First-principles data

Q: What does rev-vdW-DF2 give for the reaction Ru(EtCp)(dmpd)* → Ru(CH3C(CH2)CHC(CH2)CH2)(EtCp)* + H* on Ru(10-15) precovered with 5.9 O per nm² (1.69 nm² cell, dmpd: 2,4-dimethylpentadienyl) (remark: this method missed its lab check on clean surfaces' barriers; the layer rearranges into a higher form than its reference, and a lower one may exist; the search may have missed a lower arrangement of the layer)?
A: The energy barrier for the surface reaction from the adsorbed initial state is 0.96 eV and the ETS − E(gas-phase reactant) is -2.16 eV.

Task: estimate the r2SCAN+rVV10//rev-vdW-DF2 result for *CH3C(O)CHC(CH2)O → *CH2C(O)CHC(CH2)O + *H over Ir(100) (remark: the same calculation in rev-vdW-DF2 missed its lab check).
Answer: energy barrier for the surface reaction from the adsorbed initial state 0.52 eV